Calculated properties

## LuHf₂Ir₃Co₃In₃ in Imm2
PET-OMat-S (machine-learned potential) results
remark: not the ground state
V/N: 16.7 Å³/atom